a free-standing (0001) film of 4 cation layers cut from hexagonal (P-3m1) La2O3, indexed on a 3.9 × 3.9 × 6.1 Å cell, 2×2 cell, with 3 NH3 taken up on each face per 53 Å² cell
functional: r²SCAN+rVV10
remark: not checked against measurements
average net cation charge from Bader analysis in cation layer 1 from the surface, mean of both surfaces: 2.08 e
average net cation charge from Bader analysis in cation layer 2 from the surface, mean of both surfaces: 2.08 e

freestanding HfO₂ membrane with (100) faces and 6 cation layers, derived from the cubic Fm-3m polymorph, H₂O uptake: 1 per 25 Å² per face
functional: r²SCAN+rVV10
remark: not checked against measurements; the film left that phase as it relaxed, and what it became depends on the search
average net cation charge from Bader analysis in cation layer 1 from the surface, mean of both surfaces: 2.64 e
average net cation charge from Bader analysis in cation layer 2 from the surface, mean of both surfaces: 2.66 e
average net cation charge from Bader analysis in cation layer 3 from the surface, mean of both surfaces: 2.66 e

substrate-free film of 6 cation layers cut parallel to (100) from crystalline TiO₂ of the α-PbO₂ structure type (Pbcn), indexed with a = 4.5 Å, b = 5.5 Å, c = 4.9 Å, coverage of 1 HF per 27 Å² on each surface
functional: r²SCAN+rVV10
remark: not checked against measurements
average net cation charge from Bader analysis in cation layer 1 from the surface, mean of both surfaces: 2.31 e
average net cation charge from Bader analysis in cation layer 2 from the surface, mean of both surfaces: 2.35 e
average net cation charge from Bader analysis in cation layer 3 from the surface, mean of both surfaces: 2.35 e

Pbcn Hf₀.₅Zr₀.₅O₂ (111) slab in vacuum (5 cation layers), 4.9 × 5.7 × 5.2 Å cell setting, Hf/Zr ordered in alternate layers, 2 O removed per 48 Å² of each surface and 2 F added per atom removed
functional: r²SCAN+rVV10
remark: not checked against measurements
mean cation q_Bader (cation layer 1 from the higher-E_vac face): 2.70 e
mean cation q_Bader (cation layer 2 from the higher-E_vac face): 2.68 e
mean cation q_Bader (cation layer 3 from the higher-E_vac face): 2.68 e
mean cation q_Bader (cation layer 4 from the higher-E_vac face): 2.68 e
mean cation q_Bader (cation layer 5 from the higher-E_vac face): 2.70 e